Calculated properties

formula, symmetry, functional, total magnetic moment per atom [μB/atom]
MgHf₃N₄, "Pm3̄m, No. 221", r2SCAN, 0.0
Sr₂ZnAsN, "P2₁/m, No. 11", r²SCAN+rVV10, 0.0
Ca₂PbSnTe₄, "R3̄m, No. 166", r²SCAN+rVV10, 0.0
Y₂PtSe, "Cmcm, No. 63", r2SCAN, 0.0